Simulation summary

HSE06 predicts that the complex formed by a Zr atom occupying a Hf lattice site and a C atom occupying an O lattice site (Zr_Hf–C_O) in o-hafnium oxide (Pca2₁, no. 29) (charge -1, spin 1/2, on the O site with 4 Hf at a mean 2.18 Å, about C1 symmetry, nucleus: O with 4 Hf at 2.12 to 2.27 Å, 2.53 Å from the atom with the most spin) (remark: this charge is never the stable one; the electron may be partly the host's own) has an isotropic ¹⁷O hyperfine coupling a of -33.0 MHz, an axial ¹⁷O hyperfine coupling b (A∥ = a + 2b) of -10.2 MHz, a quadrupole coupling eQVzz/h of ¹⁷O of -1.13 MHz, a field-gradient asymmetry η of 0.83, a net spin on the atom (in its Voronoi cell) of 0.065 electrons and a net s spin on the atom (in its PAW sphere) of 0.004 electrons.
HSE06 predicts that the complex formed by a N atom occupying an O lattice site and a N atom occupying an O lattice site (N_O–N_O) in periclase (magnesium oxide) (charge +3, spin 1/2, about C2v symmetry, nucleus: O with 6 Mg at 2.09 to 2.12 Å, 2.83 Å from the atom with the most spin) has an isotropic ¹⁷O hyperfine coupling a of 0.71 MHz, an axial ¹⁷O hyperfine coupling b (A∥ = a + 2b) of 0.11 MHz, a quadrupole coupling eQVzz/h of ¹⁷O of -0.42 MHz, a field-gradient asymmetry η of 0.14, a net spin on the atom (in its Voronoi cell) of -0.001 electrons and a net p spin on the atom (in its PAW sphere) of -0.001 electrons.